Simulation summary

V_In near the HfO2/In-terminated InAs(001) interface, 0.2 Å deep in InAs from its bottom cation-terminated (001) interface with HfO2 (interface 2), site with 2 As and 3 O nearest neighbors | DFT (r2SCAN) (remark: one site in one model; one charge is only metastable; includes a wider rearrangement of the stack; the carrier is trapped on other atoms nearby; the defect moves or rebonds away from this site; not converged with the cell's size; the same calculation in HSE06 missed its lab check) | thermodynamic charge transition level ε(+1/0) referenced to the InAs valence band maximum: 0.96 eV | thermodynamic charge transition level ε(0/-1) referenced to the InAs valence band maximum: -0.67 eV